r2SCAN meta-GGA run on Fe5Si2S in I4/mmm finished: volume = 12.9 Å3/atom
PBE0 run on RhPd3Ca4F16 in P-1 finished: calculated smallest direct gap = 3.37 eV, density ρ = 4.34 g/cm3